Computed values

crystal; system; theory; remark; result
initially bare CoSi2(111), ending in a Si-Co-Si trilayer, after adsorbing 3.6 F per nm²; reaction F(g) → F(surface), 1.10 nm² cell; r²SCAN+rVV10; not checked against measurements; coverage-averaged reaction energy, 0 → this coverage -5.00 eV
the reaction RhCl(PF3)2* → Rh(PF3)2* + Cl* on Rh(211); -; r²SCAN+rVV10//rev-vdW-DF2; "the same calculation in rev-vdW-DF2 missed its lab check; a bond is so stretched that an adsorbate may be little more than its pieces; it probably has a faster way to split; the slab's lower magnetic state isn't used"; forward activation barrier from the adsorbed reactant 0.07 eV
180° domain wall on the (010) plane of Pca2_1 ZrO₂; with the tetragonal pattern reversed and the polar layers in register, which is locally Pbca, strained across the polar axis by +3% along a and 0% along b; HSE06 on r²SCAN+rVV10 geometries; not checked against measurements; "domain wall formation energy per unit area 61.9 mJ/m²; activation energy for concerted one-step motion of the full wall with oxygen crossing the cation plane 240.6 mJ/m²"
amorphous oxide of In and Ga in the atomic ratio 3:1; "O atom (bonded to 4 In; 2.70 Å from the defect) at an O vacancy holding two H (charge +2; as one H on metal and a hydroxyl; the missing O was bonded to 1 In and 2 Ga; nearest metals In at 1.8 Å, Ga at 1.8 Å, Ga at 2.7 Å, Ga at 2.9 Å and Ga at 3.5 Å)"; HSE06 on r²SCAN geometries; "such values missed their lab check; a learned potential made the glass"; ¹⁷O quadrupole coupling constant (C_Q) 1.43 MHz